DD-r2SCANH predicts that NaLaSnO4 (space group P4/nmm) has a computed electronic band gap of 5.08 eV.

hybrid DFT (HSE06) gives Be2Ge2BiSb3 (space group C2) (same cell size and shape as Be2Si2BiSb3) a computed electronic band gap of 0.38 eV.